DFT results

compound	case	theory	remark	result
amorphous 1:4:1 indium-gallium-zinc oxide	O atom (bonded to 1 In, 1 Ga and 2 Zn; 3.78 Å from the defect) at interstitial H (charge -1; as a hydroxyl; nearest metals Ga at 2.4 Å, Zn at 2.6 Å, In at 2.8 Å, In at 2.9 Å and Ga at 3.2 Å)	r2SCAN	such values missed their lab check; a learned potential made the glass; metals trap two of the electrons, and in HSE06 such forms are almost never as stable as charge +1	nuclear quadrupole coupling constant C_Q of ¹⁷O -1.44 MHz; EFG asymmetry parameter η 0.64
gaseous Rh(allyl)(CO)	name: (allyl)(carbonyl)rhodium	ωB97X-D3(BJ)	-	ZPVE 2.158 eV
amorphous ternary oxide containing gallium and zinc in a mole ratio of 1 to 5	Zn atom (bonded to 4 O; 3.80 Å from the defect) at interstitial H (charge -1; as H on metal; nearest metals Zn at 1.6 Å, Zn at 1.7 Å, Zn at 3.2 Å, Zn at 3.2 Å and Zn at 3.2 Å)	r2SCAN	such values missed their lab check; a learned potential made the glass; usually not the lowest form at this charge	zinc-67 quadrupolar coupling C_Q 21.9 MHz; EFG asymmetry parameter η 0.62
surface decomposition of SiH₃CH₂CHCH₂* to SiH₂CH₂CHCH₂* + H* on the Si termination of CoSi₂(111)	-	RPBE//rev-vdW-DF2	not checked against measurements	ΔEr (each adsorbed species calculated separately) -0.75 eV